Computed values

When a Pd self-interstitial (Pd$_{i}$) in Pd$_{2}$Si in No. 189 is calculated with RPBE + defect scattering theory (remark: not checked against measurements; the crystal distorts easily, so it may depend on the cell; a host atom left its site as it relaxed; may depend on the cell's size; another form has nearly the same energy), the average residual resistivity per at.% over crystal directions, dilute limit is 46.2 μΩ cm per at.%.

We ran HSE06 on a missing Si atom adjacent to Ti incorporated on the Si sublattice (v$_{Si}$–Ti$_{Si}$) in 4H-SiC (4H polytype, charge -2, spin 1, on the hexagonal site of Si and the quasi-cubic site of Si, about Cs symmetry, nucleus: Si with 4 C at 1.83 to 1.91 Å, 1.83 Å from the atom with the most spin, mean of 2 alike, the 3rd highest in isotropic coupling's size of 3 such) and found that its spin density integrated over the atom's Voronoi cell is 0.010 electrons, its s-orbital spin population in the atom's PAW sphere is -0.003 electrons, its PAW-sphere p spin population of the atom is -0.005 electrons and its d-projected spin magnetization within the atom's PAW sphere is 0.009 electrons.